[rev-vdW-DF2] FePTe3 (space group R-3): unit-cell edge length a = 6.844 Å, unit-cell parameter c = 17.14 Å, mass per unit volume = 6.730 g/cm^3, average nearest-neighbor distance = 2.477 Å, average spacing between adjacent layers = 5.713 Å